At the rev-vdW-DF2 level, Cu(hfac) adsorbed on Cu(111) (hfac: hexafluoroacetylacetonate) shows a minimum Cu-Cu bond length between adsorbate and surface of 2.40 Å, a length of the longest Cu-O bond within the adsorbed species of 2.09 Å, a length of the longest O-C bond within the adsorbed species of 1.27 Å, a length of the longest C-C bond within the adsorbed species of 1.55 Å and a length of the longest C-F bond within the adsorbed species of 1.36 Å.